Computed values

[ωB97M-V without VV10//ωB97X-D3(BJ)] gaseous CaBr, name: calcium monobromide (remark: not checked against measurements): electronic contribution to the mean static polarizability = 19.8 Å^3
[ωB97M-V without VV10//ωB97X-D3(BJ)] gaseous AlCpMe2, name: (cyclopentadienyl)dimethylaluminium (remark: not checked against measurements): electronic contribution to the mean static polarizability = 15.3 Å^3
[ωB97M-V without VV10//ωB97X-D3(BJ)] gaseous LaCl3(OMe2), name: trichloro(dimethyl ether)lanthanum (remark: not checked against measurements): electronic contribution to the mean static polarizability = 17.6 Å^3
[ωB97M-V without VV10//ωB97X-D3(BJ)] gaseous WH5, name: tungsten pentahydride (remark: not checked against measurements): electronic contribution to the mean static polarizability = 7.27 Å^3
[ωB97M-V without VV10//ωB97X-D3(BJ)] gaseous Pt(CO)3(NH3), name: amminetricarbonylplatinum (remark: not checked against measurements): electronic contribution to the mean static polarizability = 14.5 Å^3
[ωB97M-V without VV10//ωB97X-D3(BJ)] gaseous MoF5(NHMe), name: pentafluoro(methylamido)molybdenum (remark: not checked against measurements): electronic contribution to the mean static polarizability = 10.9 Å^3
[ωB97M-V without VV10//ωB97X-D3(BJ)] gaseous InMe3(C2H4), name: (ethylene)trimethylindium (remark: not checked against measurements): electronic contribution to the mean static polarizability = 15.6 Å^3
[ωB97M-V without VV10//ωB97X-D3(BJ)] gaseous AlFI, name: fluoroiodoaluminium (remark: not checked against measurements): electronic contribution to the mean static polarizability = 10.2 Å^3
[ωB97M-V without VV10//ωB97X-D3(BJ)] gaseous MgBr2, name: magnesium dibromide (remark: not checked against measurements): electronic contribution to the mean static polarizability = 9.91 Å^3
[ωB97M-V without VV10//ωB97X-D3(BJ)] gaseous MgCl(NHtBu), name: (tert-butylamido)chloromagnesium (remark: not checked against measurements): electronic contribution to the mean static polarizability = 14.2 Å^3
[ωB97M-V without VV10//ωB97X-D3(BJ)] gaseous TiCp2Me2, name: bis(cyclopentadienyl)dimethyltitanium (remark: not checked against measurements): electronic contribution to the mean static polarizability = 24.5 Å^3
[ωB97M-V without VV10//ωB97X-D3(BJ)] gaseous Ir(acac)(C4H6), name: (acetylacetonato)(butadiene)iridium (remark: not checked against measurements): electronic contribution to the mean static polarizability = 23.0 Å^3
[ωB97M-V without VV10//ωB97X-D3(BJ)] gaseous PtMe, name: methylplatinum (remark: not checked against measurements): electronic contribution to the mean static polarizability = 7.64 Å^3
[ωB97M-V without VV10//ωB97X-D3(BJ)] gaseous OsI3, name: osmium triiodide (remark: not checked against measurements): electronic contribution to the mean static polarizability = 23.2 Å^3
[ωB97M-V without VV10//ωB97X-D3(BJ)] gaseous ZnCl2(NCMe), name: (acetonitrile)dichlorozinc (remark: not checked against measurements): electronic contribution to the mean static polarizability = 12.3 Å^3
[ωB97M-V without VV10//ωB97X-D3(BJ)] gaseous PbCl2, name: lead dichloride (remark: not checked against measurements): electronic contribution to the mean static polarizability = 10.6 Å^3